First-principles data

1. MgZr2Co2 (space group P4/mbm): r²SCAN V_zz(Mg) 2.03 ×10²¹ V/m², η_Q(Mg) 0.00, magnitude of C_Q(Mg) 9.78 MHz, highest-frequency Mg NQR line 2.93 MHz, V_zz(Zr) 5.17 ×10²¹ V/m², η_Q(Zr) 0.34
2. TcP2O7 (space group P21): r²SCAN net spin moment 0.00 μ_B/atom